[DFT-PBEsol] V-Ga compound V3Ga2 [P4/mbm, no. 127], (100) surface plane, 6.5 Å film: workfunction = 4.4 eV
[MACE-MPA-0 (machine-learned potential)] Mg2TaPt3 [P4/mmm]: formation energy from the elements = -0.8 eV atom⁻¹
[BLYP] niobium telluride (Nb3Te4) [P6_3/m, no. 176], vanadium replacing niobium, 1 in 12 (remark: doubtful: it includes the strain energy of another functional's geometry): substitution energy = 0.5 eV
[DFT-r2SCAN] cadmium mercury selenide (Cd5HgSe6) [R3, no. 146]: calculated largest Eg near the Fermi energy = 0.774 eV, calculated energy gap between occupied and unoccupied states = 0.774 eV
[r2SCAN+SOC] Mg3RuZn8 [P3m1]: DOS within ~0.4 eV of EF = 0.234 states/eV per atom
[WC] Li4OBr2 [I4/mmm, no. 139], (100) surface plane, 5.8 Å film: electron affinity χ = 2.0 eV
[PBEsol+DMFT] Rb2VCl5Br [I4mm, no. 107]: largest persistent d-electron local moment in the paramagnet = 1.066 Bohr magnetons, largest instantaneous d-shell magnetic moment = 1.673 Bohr magnetons
[r2SCAN+D3(BJ)] vanadium trichloride [P-31m, no. 162]: lattice parameter a = 5.998 Å, lattice constant c = 5.795 Å